First-principles data

HSE06 ΔSCF on r2SCAN geometries gives a Ga atom (with a share of the trapped electrons; neighbours O at 1.85, 1.87 and 1.92 Å; nearest metal In at 2.78 Å; 1.47 Å from the defect) at an O vacancy (charge 0; the missing O was bonded to 1 In, 1 Ga and 1 Zn; nearest metals Ga at 1.5 Å, In at 1.9 Å, Zn at 2.2 Å, Ga at 3.3 Å and Ga at 3.4 Å) in amorphous InGaZnO4 of low density (4.75 g/cm³) (remark: not checked against measurements; a learned potential made the glass) a core-level Ga 2p binding-energy shift (relative to its element's mean in the defect-free film) of -0.90 eV. r2SCAN ΔSCF gives the nearest metal to an H on metal at an O vacancy holding one H (charge +1) in a-Ga2O3 (remark: not checked against measurements; a learned potential made the glass; without the cell's charged background, about 0.2 eV higher per unit of positive charge; some sites include a lasting rearrangement of the glass) a core-level Ga 2p binding-energy shift (relative to its element's mean in the defect-free film, mean over 12 sites where that is Ga) of 0.18 eV, a core-level Ga 2p binding-energy shift (relative to its element's mean in the defect-free film, lowest of 12 sites where that is Ga) of -0.32 eV, a core-level Ga 2p binding-energy shift (relative to its element's mean in the defect-free film, highest of 12 sites where that is Ga) of 0.62 eV, a core-level Ga 2p binding-energy shift (relative to its element's mean in the defect-free film, mean over the 5 sites where it's bonded to 3 O and 1 H) of 0.10 eV and a core-level Ga 2p binding-energy shift (relative to its element's mean in the defect-free film, mean over the 7 sites where it's bonded to 4 O and 1 H) of 0.23 eV.